First-principles data

r2SCAN+rVV10 gives iPrOH adsorbed on amorphous Si3N4 with 4.3 NH2 and 4.3 NH per nm² (coverage 0.86 per nm², intact) (remark: one small patch, and a learned potential made the glass; the surface is metastable, as it has a lower form) a deformation energy of the surface of 0.06 eV, an adsorbate preparation energy of 0.04 eV, an interaction energy (E<sub>int</sub>) of the distorted fragments, adsorbate and surface of -0.97 eV and a non-local van der Waals contribution to the adsorption energy of -0.29 eV.

r2SCAN+rVV10 predicts that Me2O adsorbed on α-cristobalite SiO2(101) with 4.9 single silanols per nm² (not dissociated, surface concentration 0.61E14 cm-2) has a deformation energy of the surface of 0.17 eV, an adsorbate preparation energy of 0.02 eV, an interaction energy (E<sub>int</sub>) of the distorted fragments, adsorbate and surface of -0.87 eV and a non-local van der Waals contribution to the adsorption energy of -0.18 eV.

r2SCAN+rVV10 predicts that N2 adsorbed on amorphous InGaZnO4 with 6.9 OH per nm² (coverage 0.86 per nm², intact) (remark: one small patch, and a learned potential made the glass; the surface is metastable, as it has a lower form) has a deformation energy of the surface of 0.01 eV, an adsorbate preparation energy of 0.00 eV, an interaction energy (E<sub>int</sub>) of the distorted fragments, adsorbate and surface of -0.24 eV, a non-local van der Waals contribution to the adsorption energy of -0.11 eV, a change in zero-point vibrational energy on adsorption of 0.03 eV and a highest harmonic vibrational frequency of the adsorbate of 2432 cm^-1.

r2SCAN+rVV10 gives atomic Cl adsorbed on fluorinated α-Al2O3(0001), with 15.3 bridging F per nm² (θ = 0.73 nm⁻²) a deformation energy of the surface of 0.00 eV, an interaction energy (E<sub>int</sub>) of the distorted fragments, adsorbate and surface of -0.14 eV, a non-local van der Waals contribution to the adsorption energy of -0.09 eV and a change in zero-point vibrational energy on adsorption of 0.01 eV.

r2SCAN+rVV10 gives RuCp2 adsorbed on bare GaAs(110) (not dissociated, surface concentration 0.74E14 cm-2) a deformation energy of the surface of 0.08 eV, an adsorbate preparation energy of 0.04 eV, an interaction energy (E<sub>int</sub>) of the distorted fragments, adsorbate and surface of -0.78 eV and a non-local van der Waals contribution to the adsorption energy of -0.44 eV.

r2SCAN+rVV10 predicts that HNMe2 adsorbed on bare wurtzite ZnO(10-10) (not dissociated, surface concentration 0.75E14 cm-2) has a deformation energy of the surface of 0.28 eV, an adsorbate preparation energy of 0.04 eV, an interaction energy (E<sub>int</sub>) of the distorted fragments, adsorbate and surface of -2.07 eV and a non-local van der Waals contribution to the adsorption energy of -0.27 eV.

r2SCAN+rVV10 predicts that RuCp2 adsorbed on bare Pd(111) (coverage 0.95 per nm², intact) has a deformation energy of the surface of 0.03 eV, an adsorbate preparation energy of 0.06 eV, an interaction energy (E<sub>int</sub>) of the distorted fragments, adsorbate and surface of -1.36 eV and a non-local van der Waals contribution to the adsorption energy of -0.67 eV.

r2SCAN+rVV10 gives GaEt3 adsorbed on bare TiN(111), ending in Ti (coverage 1.08 per nm², intact) (remark: the slab's magnetism is unchecked; the slab's magnetism is probably much exaggerated; at best metastable, as a reacted form is lower in r2SCAN+rVV10) a deformation energy of the surface of 0.07 eV, an adsorbate preparation energy of 0.72 eV, an interaction energy (E<sub>int</sub>) of the distorted fragments, adsorbate and surface of -3.44 eV and a non-local van der Waals contribution to the adsorption energy of -0.72 eV.

r2SCAN+rVV10 gives HCl adsorbed on Ge(111), with one H on each top Ge atom (coverage 0.80 per nm², intact) a deformation energy of the surface of 0.01 eV, an adsorbate preparation energy of 0.00 eV, an interaction energy (E<sub>int</sub>) of the distorted fragments, adsorbate and surface of -0.14 eV, a non-local van der Waals contribution to the adsorption energy of -0.08 eV, a change in zero-point vibrational energy on adsorption of 0.02 eV and a highest harmonic vibrational frequency of the adsorbate of 2783 cm^-1.

r2SCAN+rVV10 gives AlMe2Cl adsorbed on Si(100)-(2×1), with one OH and one H on each dimer, and every OH on the same side of the row (not dissociated, surface concentration 0.85E14 cm-2) a deformation energy of the surface of 0.25 eV, an adsorbate preparation energy of 0.36 eV, an interaction energy (E<sub>int</sub>) of the distorted fragments, adsorbate and surface of -2.22 eV and a non-local van der Waals contribution to the adsorption energy of -0.32 eV.

r2SCAN+rVV10 predicts that GaEt3 adsorbed on a free monolayer of MoS2 (coverage 0.72 per nm², intact) has a deformation energy of the surface of 0.00 eV, an adsorbate preparation energy of 0.02 eV, an interaction energy (E<sub>int</sub>) of the distorted fragments, adsorbate and surface of -0.74 eV and a non-local van der Waals contribution to the adsorption energy of -0.52 eV.

r2SCAN+rVV10 predicts that (2,4-dimethylpentadienyl)(ethylcyclopentadienyl)ruthenium adsorbed on bare RuAl(110) (not dissociated, surface concentration 1.00E14 cm-2) (remark: partly dissociated, with a bond stretched by over 18%) has a deformation energy of the surface of 0.86 eV, an adsorbate preparation energy of 8.10 eV, an interaction energy (E<sub>int</sub>) of the distorted fragments, adsorbate and surface of -11.77 eV and a non-local van der Waals contribution to the adsorption energy of -1.32 eV.